First-principles data

CeZnGa in No. 194 by r2SCAN => shear modulus 50.3 GPa, Young's modulus 119 GPa, Poisson ratio 0.18, density 6.88 g/cm³, hydrostatic bulk modulus 59.1 GPa, universal anisotropy index 0.79
Ba₂Eu₃Si₇ in No. 189 by r2SCAN => shear modulus 34.0 GPa, Young's modulus 84.2 GPa, Poisson ratio 0.24, density 5.06 g/cm³, hydrostatic bulk modulus 53.7 GPa, universal anisotropy index 0.01
Zn4GaAl7 in P-3m1 by r2SCAN => shear modulus 27.9 GPa, Young's modulus 75.6 GPa, Poisson ratio 0.36, density 4.62 g/cm³, hydrostatic bulk modulus 87.4 GPa, universal anisotropy index 0.05
Ca₂LaZn₂Ge₂ in No. 166 by r2SCAN+rVV10 => shear modulus 29.2 GPa, Young's modulus 72.3 GPa, Poisson ratio 0.24, density 4.51 g/cm³, hydrostatic bulk modulus 42.8 GPa, universal anisotropy index 2.2
CaSnS₃ in No. 148 by r2SCAN => shear modulus 25.7 GPa, Young's modulus 67.8 GPa, Poisson ratio 0.32, density 3.53 g/cm³, hydrostatic bulk modulus 62.4 GPa, universal anisotropy index 0.57
La₂AgGaSe₅ in No. 36 by r2SCAN+rVV10 => shear modulus 27.3 GPa, Young's modulus 71.3 GPa, Poisson ratio 0.31, density 6.34 g/cm³, hydrostatic bulk modulus 59.9 GPa, universal anisotropy index 0.37
Y2Sc4S9 in P-3c1 by r2SCAN => shear modulus 33.9 GPa, Young's modulus 89.6 GPa, Poisson ratio 0.32, density 3.17 g/cm³, hydrostatic bulk modulus 82.4 GPa, universal anisotropy index 0.16
CrMoF6 in R-3 by r2SCAN+U => shear modulus 30.6 GPa, Young's modulus 69.8 GPa, Poisson ratio 0.14, density 4.23 g/cm³, hydrostatic bulk modulus 28.3 GPa, universal anisotropy index 4.9